First-principles data

monoclinic HfO2 (space group #14), As dopant on an O site, charge +2, spin 1/2, on the O site with 3 Hf at a mean 2.08 Å, about C1 symmetry, nucleus: O with 4 Hf at 2.13 to 2.28 Å, 2.79 Å from the atom with the most spin by r²SCAN on HSE06 geometries (remark: this charge is never the stable one; in a test radical the isotropic part was over 25% off the all-electron value) => ¹⁷O isotropic hyperfine coupling constant -22.1 MHz, anisotropic part b of the ¹⁷O hyperfine interaction (A∥ = a_iso + 2b) -6.45 MHz
alpha-quartz SiO2, interstitial B, charge +2, spin 1/2, about C1 symmetry, nucleus: O with 1 B at 1.54 Å and 2 Si at 1.71 to 1.76 Å, 1.54 Å from the atom with the most spin by DD-PBE0 on HSE06 geometries (remark: this charge is never the stable one) => ¹⁷O isotropic hyperfine coupling constant -31.4 MHz, anisotropic part b of the ¹⁷O hyperfine interaction (A∥ = a_iso + 2b) -6.22 MHz, ¹⁷O quadrupole coupling constant 6.52 MHz, Voronoi atomic spin population ρ 0.039 electrons